## SnS-type single-layer SiGeSeTe (top sublayer Si + Se, bottom sublayer Ge + Te), displacement switched to the zigzag direction, polar lattice kept
DFT (PBEsol) results
remark: not checked against measurements; the gap closes away from the polar form, so it's sensitive to the k-mesh; the gap closes, so it's sensitive to the k-mesh
energy relative to the polar form: 78.63 meV per 4-atom cell